Crystal  System  Theory  Remark  Ionisation potential shift relative to the clean slab (measured from the bulk valence band maximum, averaged over the two faces) [eV]
freestanding (110)-oriented tetragonal HfO2 (P42/nmc) thin film with a thickness of 8 cation layers  indexed in a 3.6 × 3.6 × 5.2 Å basis, double-sided H2O adsorption, 2 per side per 26 Å² cell  one-shot HSE06 on r2SCAN+rVV10 orbitals and geometries  not checked against measurements; it may have no barrier to the lower form; sensitive to the arrangement of H; only metastable  -2.26
free-standing rutile (P42/mnm) TiO2(110) slab with 4 cation layers  2×1 slab model with a 38 Å² cross section, 4 H2O added to each of its two faces  one-shot HSE06 on r2SCAN+rVV10 orbitals and geometries  not checked against measurements; some molecules are loosely bound and turn easily; sensitive to the arrangement of H  -1.03
unsupported (101) nanosheet comprising 8 cationic layers of orthorhombic Pca21-ZrO2  polar axis [001], H2O-covered surfaces (3 H2O/37 Å² each)  one-shot HSE06 on r2SCAN+rVV10 orbitals and geometries  not checked against measurements; it may have no barrier to the lower form; sensitive to the arrangement of H; only metastable  -0.41
a free-standing (111) film of 5 cation layers cut from monoclinic (P21/c) Hf0.5Zr0.5O2  Hf and Zr in alternate planes, with 1 NH3 taken up on each face per 49 Å² cell  one-shot HSE06 on r2SCAN+rVV10 orbitals and geometries  not checked against measurements; sensitive to the arrangement of H  -1.19
free-standing (-201) nanosheet of β-Ga2O3 (C2/m) containing 6 layers of cations  2×1 slab with H2O adsorbed on both sides, 6 per 45 Å² on each, indexed to a 12.2 × 3.0 × 5.8 Å cell  one-shot HSE06 on r2SCAN+rVV10 orbitals and geometries  not checked against measurements; some molecules are loosely bound and turn easily; sensitive to the arrangement of H  -1.27
a free-standing (0001) film of 8 cation layers cut from α (corundum, R-3c) Al2O3  indexed on a 4.8 × 4.8 × 13.0 Å cell, with 2 HF taken up on each face per 20 Å² cell  one-shot HSE06 on r2SCAN+rVV10 orbitals and geometries  not checked against measurements; sensitive to the arrangement of H  -0.16